First-principles data

- HF on GaN(0001) carrying Cl at a 3:4 ratio to the top Ga atoms, molecular adsorption, coverage 0.95 nm⁻²: r2SCAN+rVV10 in VASP (remark: not checked against measurements; distant slab atoms move, so it may depend on the cell's size; the slab has an unscreened polarization field) ΔE_ads (negative means binding) -0.52 eV
- Si(110), with one H on each top Si atom, etch step (*Si)(*SiH)2Si(OH) + H2O(g) → (*SiH)2Si(OH)2 + *SiH (H2O breaking the Si-Si back bond), 1.25 nm² cell: r2SCAN+rVV10 (remark: not checked against measurements) E_ads of the reactant (negative if bound) -0.40 eV, ΔE (separated reactants → product) -0.53 eV
- SiH3N(CH3)2* dissociation to N(CH3)2* + SiH3* on TaSi2(10-12)-Si: rev-vdW-DF2 (remark: this method missed its lab check; the saddle has no imaginary mode on a rigid slab) Ea from the adsorbed reactant 0.30 eV, apparent activation energy relative to the gas-phase reactant -1.36 eV
- single Ir adatom on Ir(111) with a 3:1 Ir:Co mixed surface layer: DFT (PBEsol) (remark: the same calculation in r2SCAN+rVV10 missed its lab check on metal adatoms; the added element's arrangement is assumed) Eb of the adatom relative to the free atom (negative = bound) -6.463 eV
- monoclinic hafnia (space group P2_1/c), H_i–F_i, total magnetic moment 1 μB for q = -1 and 0 μB for q = -2, metastable configuration at q = -1: DD-r2SCAN + one-dimensional multiphonon theory with HSE06 coupling (remark: one charge is never the lowest (negative U); the pair isn't bound at some charges; the host also self-traps holes; other routes probably dominate; near or past the s-wave limit, so it only shows fast capture; depends on where the coupling is taken; such values missed their lab check badly, and real capture can be far faster) direct non-radiative multiphonon capture cross-section for holes at 300 K, defect initially in charge state -2 1.8e-18 cm²
- In-Ga-Zn oxide (amorphous, 2:1:2 metal atomic ratio), O vacancy holding two H (charge +1; as two H on metals; the missing O was bonded to 3 In and 1 Zn; nearest metals In at 2.0 Å, Zn at 2.1 Å, In at 2.3 Å, In at 2.5 Å and Zn at 3.6 Å): hybrid DFT (HSE06) (remark: not checked against measurements; a learned potential made the glass; the structure isn't a minimum in HSE06) excess energy over the mean of the next higher and next lower charge states (positive means never the ground state) 2.56 eV
- clean Ru(0001), S atom (bonded to H and C, and to 2 Ru of the surface) of intact adsorbed PhSH, adsorption density 0.99 nm⁻²: PBEsol ΔSCF on r2SCAN+rVV10 geometries (remark: not checked against measurements; at best metastable, as a reacted form is lower) core-level S 2p3/2 binding-energy shift (relative to S bonded to H and C in gaseous PhSH, after adding the adsorbate-free surface's work function) -0.11 eV
- wurtzite AlN (space group P63mc), interstitial Mo, neutral, 1e20 defects/cm³, averaged over directions: HSE06 (partly with r2SCAN force constants) + T-matrix and Boltzmann transport (remark: the same calculation in r2SCAN missed its lab check; from a small supercell, whose images affect the defect strongly) relative lowering of the 300 K lattice thermal conductivity 64 %, 300 K thermal resistivity rise due to defects 5.3 m K/kW
- AlHF⁻ formation by electron attachment to gas-phase AlH2F with loss of a neutral hydrogen atom: B2GP-PLYP-D3(BJ)//ωB97X-D3(BJ) (remark: not checked against measurements) 0 K thermochemical limit for the reaction 2.31 eV
- t-HfO2 (space group P42/nmc) co-doped with 6.25% Al and 3.12% Ce on cation sites plus 1.56% compensating V_O per O site, zero pressure, one Hf29Al2CeO63 SQS: DFT (PBEsol) (remark: the same calculation in r2SCAN+rVV10 missed its lab check; the tetragonal cell is distorted, and is tetragonal only on average) average clamped static dielectric constant 30.9, smallest principal value of εr^S (static) 21.3, ε2^S (static, ε1^S ≤ ε2^S ≤ ε3^S, principal values) 33.6, ε_max^S (static, largest principal value) 37.8
- β-Si3N4(0001) with 6.0 NH2 and 6.0 NH per nm², reaction N-SiH(NMe2)2* + NH2 → N-Si(NMe2)2* + NH3 (hydrogen abstraction by a radical; following N-H* + SiH(NMe2)3 → N-SiH(NMe2)2* + HNMe2; the grafted Si is bonded to one NH of the surface), 1.50 nm² cell: r2SCAN+rVV10 (remark: not checked against measurements; no saddle was found) activation barrier (from the start of the path) 0.00 eV, overall activation energy (maximum energy increase from any state to any later state, including desorption) 0.29 eV
- methyl-functionalized amorphous SiO2 (model of SiOCH) with 2.8 Si-CH3/nm² and 1.4 OH/nm², reaction O-H* + Mo(cht)(CO)3 → O-Mo(CO)3(cht·H)* (Mo(cht)(CO)3 = tricarbonyl(cycloheptatriene)molybdenum), simulation cell cross-section 1.45 nm²: HSE06-D3(BJ)//r2SCAN+rVV10 (remark: not checked against measurements; a structure isn't fully relaxed; one patch of a glass that a learned potential made; the slab may have a lower form) final-state energy with products adsorbed, relative to reactants at infinite separation -0.64 eV
- elementary step MoCl5* → MoCl4* + Cl* on Cl-covered Mo(110) with 8.0 preadsorbed Cl atoms per nm², cell cross-section 1.12 nm^2: harmonic transition-state theory on RPBE//rev-vdW-DF2 (remark: the layer rearranges into a higher form than its reference, and a lower one may exist; an adsorbed state may be short-lived; the barrier may be too high, as the path starts above the reactants' lowest state; the barrier may be too low, as DFT didn't follow the whole path) lg(k_rev/s⁻¹) at 300 °C, site-normalised, unit coverages 13.1
- LuSi (lutetium monosilicide) (space group Cmcm), V_Si: RPBE + dilute-defect thermodynamics with r2SCAN vibrations (remark: the same calculation in r2SCAN missed its lab check on diffusion in compounds) log10 of the equilibrium defect site fraction (per lattice site) at 400 °C, on-stoichiometry -13.2, base-10 logarithm of the equilibrium number of defects per lattice site at 400 °C in off-stoichiometric material with 0.2 at.% excess lutetium -2.4, base-10 logarithm of the equilibrium number of defects per lattice site at 400 °C in off-stoichiometric material with 0.2 at.% excess silicon -20.1
- gas-phase reaction SiBr2I2 → SiBr2 + I2: RPBE//PBE0-D3(BJ) (remark: the same calculation in ωB97M-V missed its lab check on main-group barriers) ΔH‡(298 K), single step 248.1 kJ/mol
- H_i in a-In-Ga-O (In:Ga = 1:1), charge +1, H bonded to an O whose In neighbours lie at 2.18, 2.18, 2.39 Å, next O at 1.96 Å from the H: DFT (r2SCAN) (remark: a learned potential made the glass; this method's wavenumbers just missed their lab check) harmonic O–H bond-stretching wavenumber 3542 cm^-1, O-H bond length 0.976 Å, net atomic charge of H from Bader analysis 0.60 e
- the reaction Al(acac)Cl2* → AlCl2* + acac* on Al/Ni-terminated NiAl(110), acac: acetylacetonate: rev-vdW-DF2 dTS(Al-O), breaking bond 2.50 Å, absolute value of the transition-state imaginary frequency, frozen slab 141 cm^-1, net QTAIM charge on the adsorbate in the transition state -0.67 e, ΔE_ZPE‡ for the forward reaction -0.04 eV
- MnP-type RhSb, r2SCAN-relaxed structure, b < a < c: r2SCAN + spin-orbit coupling Sharvin conductance per unit area through the (111) plane 0.357 ×10¹⁵ S/m²
- clean W(110), reaction Hf(NMe2)4 → Hf(NMe2)3* + NMe2* (Hf(NMe2)4 = tetrakis(dimethylamido)hafnium) at a full inhibitor layer of N,N-dimethylaniline (bound by PhNMe2 → C8H10N* + ½ H2; 2.0 per nm²), simulation cell cross-section 1.48 nm²: r2SCAN+rVV10 (remark: not checked against measurements; from a constrained structure, not a true saddle) ETS relative to the separated reactants 1.90 eV, energy barrier with respect to the adsorbed state 2.81 eV, shift of the transition-state energy by the inhibitor, inhibited less uninhibited surface, each at its best site 5.48 eV
- electron-impact ion-pair formation from gas-phase GaH(NH2) giving Ga(NH2)⁺ and H⁻: ωB97M-V//ωB97X-D3(BJ) (remark: not checked against measurements) 0 K thermochemical limit for the reaction 8.98 eV
- single gas-phase pair of neutral Mn and Re atoms, lowest electronic state identified: scalar-relativistic r2SCAN energy separation of the two lowest-lying electronic configurations found at an internuclear distance of 0.3 Å 0.05 eV, energy separation of the two lowest-lying electronic configurations found at an internuclear distance of 0.4 Å 0.23 eV, energy separation of the two lowest-lying electronic configurations found at an internuclear distance of 0.45 Å 0.02 eV, energy separation of the two lowest-lying electronic configurations found at an internuclear distance of 0.5 Å 0.29 eV, energy separation of the two lowest-lying electronic configurations found at an internuclear distance of 0.6 Å 0.24 eV, energy separation of the two lowest-lying electronic configurations found at an internuclear distance of 0.7 Å 0.49 eV
- anatase TiO2:Al,Mo (2 Al and 1 Mo at Ti sites, 16-formula-unit cell), most stable of the configurations tested, unstressed P-4m2 structure, axes as in ideal anatase with a ≤ b, single-domain constant-strain values at 0 K: DFT (PBEsol) (remark: the same calculation in r2SCAN+rVV10 missed its lab check) secant permittivity along b between ±1 MV/cm 47.1, induced polarization ΔP along b at E = 1 MV/cm 4.08 μC cm⁻², energy-storage density W at E = 1 MV/cm (E ∥ b) 2.04 J/cm³
- an antiparallel bilayer of SnS2 midway between AbC AcB and AbC BaC stacking, sites lettered from the bottom, anions in capitals, in an applied vertical field D/ε0, positive upward, atoms held fixed: r2SCAN+rVV10 (remark: not checked against measurements) stacking energy ΔE_stack relative to the AbC AcB registry (applied out-of-plane field -2 V/nm) 16.31 meV per unit cell, stacking energy ΔE_stack relative to the AbC AcB registry (applied out-of-plane field -1 V/nm) 16.36 meV per unit cell, stacking energy ΔE_stack relative to the AbC AcB registry (applied out-of-plane field -0.4 V/nm) 16.39 meV per unit cell, stacking energy ΔE_stack relative to the AbC AcB registry (applied out-of-plane field 0 V/nm) 16.40 meV per unit cell, stacking energy ΔE_stack relative to the AbC AcB registry (applied out-of-plane field 0.4 V/nm) 16.42 meV per unit cell, stacking energy ΔE_stack relative to the AbC AcB registry (applied out-of-plane field 1 V/nm) 16.45 meV per unit cell
- reaction 6 Al(CH3)3(g) + 1/2 [ScBr3]2(g) → Al3Sc(s) + 3 AlBr(g) + 18 CH3(g): r2SCAN+rVV10//rev-vdW-DF2 (remark: this method missed its lab check, putting depositions too far uphill) reaction energy without zero-point or thermal corrections 35.07 eV, Gibbs free energy change at 200 °C for gaseous reactants and products each at 1 bar 24.24 eV, Gibbs free energy change at 300 °C for gaseous reactants and products each at 1 bar 22.33 eV, Gibbs free energy change at 400 °C for gaseous reactants and products each at 1 bar 20.43 eV
- aqueous half-reaction [Fe(CN)6]³⁻ + e⁻ ⇌ [Fe(CN)6]⁴⁻, ligand, in any protonation state: cyanide: ωB97M-V/SMD//B3LYP-D4 with 12 explicit outer waters (remark: the method's mean absolute error on like measurements is 0.19 V) E° vs SHE 0.33 V
- SiFI(ads) → SiI(ads) + F(ads) on Ni-terminated δ-Ni2Si(100) (axes b < a < c): harmonic transition-state theory on optB88-vdW//rev-vdW-DF2 (remark: the same calculation in rev-vdW-DF2 missed its lab check on barriers; a bond is so stretched that an adsorbate may be little more than its pieces) lg(k_rev/s⁻¹) at 300 °C, site-normalised, unit coverages 8.0
- reaction Al(hfac)(CH3)* → Al(CH3)* + hfac* on Al-terminated θ-CuAl2(001), hfac: hexafluoroacetylacetonate: optB88-vdW//rev-vdW-DF2 (remark: this method puts whole depositions too far uphill; the surface itself rearranges) energy of reaction with all species adsorbed separately 0.50 eV
- gaseous NiF2, name: nickel difluoride: ωB97M-V//ωB97X-D3(BJ) (remark: not checked against measurements) IE_v 12.50 eV, adiabatic ionization energy 12.28 eV, EA_v 2.09 eV, EA (adiabatic) 2.22 eV
- non-crystalline In-Zn oxide of metal composition In:Zn = 1:1, O atom (bonded to 2 In and 2 Zn; 2.59 Å from the defect) at an O vacancy holding one H (charge +1; as H on metal; the missing O was bonded to 4 In; nearest metals In at 2.1 Å, In at 2.2 Å, In at 2.8 Å, Zn at 3.2 Å and In at 3.2 Å): DFT (r2SCAN) (remark: not checked against measurements; a learned potential made the glass; includes a lasting rearrangement of the glass; without the cell's charged background, about 0.2 eV higher per unit of positive charge; with the core hole its sign may differ) O 1s BE shift (initial state only) vs. mean O BE of the defect-free film 0.18 eV, initial-state O 1s core-level binding energy shift relative to the same atom in the defect-free structure -0.24 eV
- O2 on the bare (101) surface of anatase TiO2, molecular adsorption, coverage 0.86 nm⁻²: r2SCAN+rVV10 Bader charge on the adsorbate (net, positive for electron loss) -0.01 e, vacuum level shift ΔE_vac due to adsorption -0.15 eV, absolute value of the Hirshfeld magnetic moment on the adsorbate 1.95 Bohr magnetons
- In-Ga-Zn oxide (amorphous, 1:1:2 metal atomic ratio), O atom (of a hydroxyl; neighbours Ga at 1.94 Å (which has 4 O), Zn at 2.05 Å (4 O), Zn at 2.21 Å (5 O); H at 0.998 Å; 1.0 Å from the defect) at interstitial H (charge +1; as a hydroxyl; nearest metals Ga at 2.4 Å, Zn at 2.5 Å, Zn at 2.6 Å, Zn at 2.8 Å and Ga at 2.9 Å): DFT (r2SCAN) (remark: not checked against measurements; a learned potential made the glass; without the cell's charged background, about 0.2 eV higher per unit of positive charge; with the core hole its sign may differ) O 1s BE shift (initial state only) vs. mean O BE of the defect-free film 1.29 eV, initial-state O 1s core-level binding energy shift relative to the same atom in the defect-free structure 1.71 eV
- In-doped Cu Σ5 (210)[001] symmetric tilt grain boundary (fcc), replacing Cu at the most compressed boundary site, coverage of one solute atom per 0.86 nm²: DFT (r2SCAN) (remark: this method missed its lab check) ΔE_seg (bulk Cu substitutional reference, negative = exothermic segregation) 0.02 eV